First-principles data

According to r2SCAN, W3RuIr2 [P4/mmm] has an average W Bader charge of 0.80 e, an average Ru Bader charge of -0.60 e and an average Ir Bader charge of -0.91 e.
According to r2SCAN, La2YMg3 [P4/mmm] has a position of the reflectivity dip of 510 nm and a reflectance at the dip of 53 %.
According to r2SCAN+rVV10, Sr4Pt2Bi5 [P2/m] has a N(E_F) with SOC of 0.40 per eV per atom.
According to HSE06, BiIrF8 [P2_1/m] has a calculated bandgap energy of 2.06 eV.
According to r2SCAN+U, Li3Cu4FeO8 [C2/m] has a Fe atomic magnetic moment μ(Fe) of 3.99 μ_B.
At the r2SCAN level, CaZnSi [P63/mmc] shows a ρλ figure of merit along the worst transport axis of 38.5 ×10⁻¹⁶ Ω m².
According to r2SCAN, Sr2NiRhZn6 [Fm-3m] has a minimum Ni–Zn interatomic distance of 2.29 angstrom, a minimum Rh–Zn interatomic distance of 2.41 angstrom and a minimum Sr–Zn interatomic distance of 3.33 angstrom.
At the r2SCAN level, ScNiSn2 [Cmcm] shows an average QTAIM atomic volume of Sc of 12.7 Å^3, an average QTAIM atomic volume of Ni of 16.3 Å^3 and an average QTAIM atomic volume of Sn of 24.5 Å^3.
At the r2SCAN level, FeAl2 [Fddd] shows an electron effective mass along c of 0.35 m_e, a m_e* along a of 1.3 m_e and an electron effective mass along b of 1.4 m_e.
According to r2SCAN, La2CuSi3 [Fmmm] has a shear modulus of 68.9 GPa, an elastic modulus (E) of 166 GPa, a Poisson ratio of 0.21, a mass density of 5.49 g/cm3, a hydrostatic bulk modulus of 92.7 GPa and a Ranganathan–Ostoja-Starzewski anisotropy index of 0.14.
At the r2SCAN level, Au5InGe [P4/mmm] shows an absolute value of the nuclear quadrupole coupling constant of germanium of 32.0 MHz and a frequency of the uppermost Ge NQR line of 5.34 MHz.
At the r2SCAN level, La2Pt6Sb [C2/m] shows a hyperbolic window width of 0.00 eV and an interband ε_2 averaged over 800–2500 nm of 40.
At the r2SCAN level, BaN4 [P-1] shows an elastic constant C24 of 10.1 GPa, an elastic constant C25 of 4.6 GPa, an elastic constant C26 of 1.1 GPa, an elastic constant C34 of 5.0 GPa, an elastic constant C35 of -9.3 GPa and an elastic constant C36 of -3.2 GPa.
At the r2SCAN+rVV10 level, C17H13ClCuN2O6 [P-1] shows a saturation magnetic polarisation J_s of 0.029 T.
At the r2SCAN+U shifted to the HSE06 gap level, NaLiUCl6 [P-31c] shows a direct-transition absorption onset at α = 1 × 10⁴ cm⁻¹ of 4.74 eV, a calculated onset–gap separation (E_onset − E_gap) of 1.44 eV, a direct-transition absorption onset at α = 10 × 10⁴ cm⁻¹ of 5.31 eV, an α at 589 nm (direct transitions only) of 0.00 per μm and a η_max of an ideal 0.5 μm thick solar cell (direct transitions only) of 0.3 %.
According to r2SCAN, Ca2Te2O7 [Cm] has a cell volume per atom of 14.5 Å3/atom.
According to r2SCAN, Ti4NbS8 [R-3m] has a DOS(E_F) of 0.49 per eV per atom.
According to r2SCAN, LaMnGa6 [P4/mmm] has a 400–700 nm absorption cross section per volume of a sphere in water in the small-particle limit of 12 μm²/μm³ and a 700–1350 nm absorption cross section per volume of a sphere in water in the small-particle limit of 4.5 μm²/μm³.
At the r2SCAN level, CaNiGe [C2/m] shows a plasma frequency ω_p of 3.41 eV, a √⟨v_F²⟩ of 4.21 ×10⁵ m/s, an electrical resistivity times electron MFP of 19.8 ×10⁻¹⁶ Ω m², a minimum plasma energy ħω_p of 2.70 eV, a largest intraband plasma frequency of 4.08 eV and a ρλ product along the best axis of 14.3 ×10⁻¹⁶ Ω m².
At the r2SCAN level, orthorhombic Cu4SnS4 shows a sulfur 3p band centre (filled states only, Fermi level at zero) of -4.62 eV.
At the r2SCAN+U level, Ni2MnSbO6 [P1] shows a Mn atomic magnetic moment μ(Mn) of 3.37 μ_B.
According to r2SCAN, CaAu3In3 [Pmmn] has a N(E_F) with SOC of 0.32 per eV per atom.
At the r2SCAN level, V2W3Mo [C2/m] shows a N(E_F) with SOC of 0.49 per eV per atom.
At the r2SCAN level, WNi2 [Immm] shows a DOS(E_F) of 0.58 per eV per atom.